Computed values

When Nb2Cd3SbP3 (space group R3m) is calculated with DFT-PBEsol (remark: doubtful: the cell and its end members may not have kept one structure), the E_mix (ref. Nb₂Cd₃P₄ and Nb₂Cd₃Sb₄, both P-43m) is -19.52 meV atom⁻¹.